{"formula": "m-ZrO2", "case": "(Ge_Zr + Y_Zr) complex, charge 0, spin 1/2, about C1 symmetry, nucleus: Zr with 7 O at 2.02 to 2.36 Å, 2.12 Å from the atom with the most spin", "xc": "PBEsol on HSE06 geometries", "remark": "a lower, rearranged state exists; the isotropic part lacks core polarization", "anisotropic component (A∥ − A_iso)/2 of the ⁹¹Zr hyperfine tensor [MHz]": -0.98}